Simulation summary

Formula; Symmetry; Case; Functional; min. Ti-N distance at max. stress (neighbors defined at zero strain) [angstrom]; Maximum Ti–N bond length at peak stress (bonds as defined in the unstrained crystal) [angstrom]; min. Ta-N distance at max. stress (neighbors defined at zero strain) [angstrom]; Maximum Ta–N bond length at peak stress (bonds as defined in the unstrained crystal) [angstrom]
titanium nitride; Fm-3m; ordered Ta-for-Ti substitution (1 per 8 Ti sites), neutral Ti7TaN8 cell of symmetry Fm-3m, in tension along [100], other stresses relaxed; r²SCAN; 2.07; 2.46; 2.11; 2.33